{"compound": "reaction Ti(N(CH3)2)4* → Ti(N(CH3)2)3* + N(CH3)2* on Si-terminated C54-TiSi2(111) precovered with 8.8 Si per nm²", "system": "surface cell area 1.82 nm²", "method": "harmonic transition-state theory on RPBE//rev-vdW-DF2", "remark": "the surface itself rearranges; the barrier may be far too high, as the path may not begin at the reactant's lowest pose; the search may have missed a lower arrangement of the layer", "common logarithm of the rate constant of the back reaction in s⁻¹ per site, at 300 °C and unit coverages": 4.1}
{"compound": "the reaction HfCp(NH)Cl3* → Hf(HCl)CpNCl2* on Hf/N-terminated HfN(100)", "method": "harmonic transition-state theory on RPBE//rev-vdW-DF2", "remark": "an adsorbate's ring lies on the surface, and has nearly left its metal; probably too high; no saddle, and the path may rise further", "log10 of the reverse rate constant in s⁻¹ at 300 °C": 13.1}
{"compound": "reaction IrCl* → Ir* + Cl* on Al/Ir-terminated IrAl(110) precovered with 6.8 Al(CH3) per nm²", "system": "surface cell area 1.02 nm²", "method": "harmonic transition-state theory on RPBE//rev-vdW-DF2", "remark": "the layer rearranges into a higher form than its reference, and a lower one may exist; an adsorbed state may be short-lived; only an estimate, as no saddle converged", "common logarithm of the rate constant of the back reaction in s⁻¹ per site, at 300 °C and unit coverages": 13.1}
{"compound": "the reaction SiH2I2* → SiHI2* + H* on Ni-terminated δ-Ni2Si(100) (axes b < a < c) precovered with 5.7 I per nm²", "system": "1.05 nm² cell", "method": "harmonic transition-state theory on r²SCAN+rVV10//rev-vdW-DF2", "remark": "the same calculation in rev-vdW-DF2 missed its lab check on clean surfaces' barriers", "common logarithm of the rate constant of the back reaction in s⁻¹ per site, at 300 °C and unit coverages": 7.3, "log10 γ (reaction probability per gas-phase collision with the surface, no blocking by the layer, 300 °C)": 0.0}
{"compound": "surface reaction SiIOH_ads → OH_ads + SiI_ads on tetragonal MoSi2(112), Si termination", "method": "harmonic transition-state theory on optB88-vdW//rev-vdW-DF2", "remark": "the same calculation in rev-vdW-DF2 missed its lab check on barriers; the surface itself rearranges", "common logarithm of the rate constant of the back reaction in s⁻¹ per site, at 300 °C and unit coverages": 7.3}
{"compound": "elementary step AlH(CH3)2* → Al(CH3)2* + H* on the Al termination of RuAl(100) at 16.7 nm⁻² O precoverage", "system": "surface cell area 1.07 nm²", "method": "harmonic transition-state theory on optB88-vdW//rev-vdW-DF2", "remark": "the same calculation in rev-vdW-DF2 missed its lab check on clean surfaces' barriers; the surface itself rearranges; the layer rearranges into a lower form than its reference; an adsorbed state may be short-lived; the layer has a lower arrangement that the search missed; only an estimate, as no saddle converged; may be too fast, as any rise to the separated fragments isn't counted", "common logarithm of the rate constant of the back reaction in s⁻¹ per site, at 300 °C and unit coverages": -3.3}
{"compound": "SiHF3* → SiHF2* + F* on Ir(100)", "method": "harmonic transition-state theory on RPBE//rev-vdW-DF2", "remark": "the path may rise further; it probably has a faster way to split; only an estimate, as no saddle converged; a reactant or product has no intact minimum; further bonds break past the saddle", "common logarithm of the rate constant of the back reaction in s⁻¹ per site, at 300 °C and unit coverages": 12.8}
{"compound": "chlorine transfer from cyclo[CH(SiCl)CHCHCHCH]* to the Ni/Si-terminated NiSi(010) surface (axes b < a < c), giving cyclo[CH(Si)CHCHCHCH]* + Cl*", "method": "harmonic transition-state theory on RPBE//rev-vdW-DF2", "common logarithm of the rate constant of the back reaction in s⁻¹ per site, at 300 °C and unit coverages": 9.3}
{"compound": "reaction Ni(cyclo[C(CHCH3)CHCHCHCH])(EtCp)* → Ni(EtCp)* + cyclo[C(CHCH3)CHCHCHCH]* on Al-terminated NiAl(100)", "method": "harmonic transition-state theory on r²SCAN+rVV10//rev-vdW-DF2", "remark": "the same calculation in rev-vdW-DF2 missed its lab check on barriers", "common logarithm of the rate constant of the back reaction in s⁻¹ per site, at 300 °C and unit coverages": -1.8}
{"compound": "splitting of surface-bound Si2H6 into 2 surface-bound SiH3 fragments on molybdenum(110) with a pre-existing fluorine coverage of 7.1 atoms per nm²", "system": "surface cell area 1.12 nm²", "method": "harmonic transition-state theory on optB88-vdW//rev-vdW-DF2", "remark": "the same calculation in rev-vdW-DF2 missed its lab check on clean surfaces' barriers; the layer rearranges into a higher form than its reference, and a lower one may exist; an adsorbed state may be short-lived; no saddle, and the path may rise further", "common logarithm of the rate constant of the back reaction in s⁻¹ per site, at 300 °C and unit coverages": 12.4}
{"compound": "SiH2I2(ads) → SiHI2(ads) + H(ads) on WSi2(112) (tetragonal, Si termination, I precoverage 5.6 nm⁻²)", "system": "surface cell area 1.24 nm²", "method": "harmonic transition-state theory on RPBE//rev-vdW-DF2", "remark": "the surface itself rearranges; the layer rearranges into a higher form than its reference, and a lower one may exist; the layer has a lower arrangement that the search missed; the barrier may be too high, as the path starts above the reactants' lowest state; may include a further rebuilding of the surface; a lower path, on which other bonds change too, may exist", "common logarithm of the rate constant of the back reaction in s⁻¹ per site, at 300 °C and unit coverages": -5.9}
{"compound": "the reaction Rh(EtCp)(cod)* → Rh(cyclo[CCH2CH2CHCHCH2CH2CH])(EtCp)* + H* on Rh(100)", "system": "cod: 1,5-cyclooctadiene", "method": "harmonic transition-state theory on rev-vdW-DF2", "remark": "this method missed its lab check on barriers; an adsorbate's ring lies on the surface, and has nearly left its metal; the path may rise further; only an estimate, as no saddle converged; further bonds break past the saddle", "common logarithm of the rate constant of the back reaction in s⁻¹ per site, at 300 °C and unit coverages": -8.6}
{"compound": "reaction Ru(C2H5)(Cp)* → Ru(Cp)* + C2H5* on Ru(10-11)", "method": "harmonic transition-state theory on RPBE//rev-vdW-DF2", "remark": "the barrier may be too low, as DFT didn't follow the whole path; the barrier may be far too high, as the path may not begin at the reactant's lowest pose", "common logarithm of the rate constant of the back reaction in s⁻¹ per site, at 300 °C and unit coverages": -1.8}
{"compound": "the reaction SiH* → H* + Si* on Si-terminated Mo3Si(110) precovered with 14.8 Si per nm²", "system": "1.35 nm² cell", "method": "harmonic transition-state theory on optB88-vdW//rev-vdW-DF2", "remark": "the same calculation in rev-vdW-DF2 missed its lab check on clean surfaces' barriers; the surface itself rearranges; the layer has a lower arrangement that the search missed", "common logarithm of the rate constant of the back reaction in s⁻¹ per site, at 300 °C and unit coverages": 4.2}
{"compound": "the reaction CH3C* → CH3* + C* on Al/Cu-terminated θ-CuAl2(101)", "method": "harmonic transition-state theory on rev-vdW-DF2", "remark": "this method missed its lab check on barriers; the surface itself rearranges; a lower minimum than the products' lies just after the saddle", "common logarithm of the rate constant of the back reaction in s⁻¹ per site, at 300 °C and unit coverages": -0.6}
{"compound": "the reaction AlH2(acac)* → AlH2* + acac* on Pt(111)", "system": "acac: acetylacetonate", "method": "harmonic transition-state theory on optB88-vdW//rev-vdW-DF2", "remark": "the same calculation in rev-vdW-DF2 missed its lab check on barriers; a bond is so stretched that an adsorbate may be little more than its pieces; the path may rise further; only an estimate, as no saddle converged; further bonds break past the saddle", "common logarithm of the rate constant of the back reaction in s⁻¹ per site, at 300 °C and unit coverages": 4.3}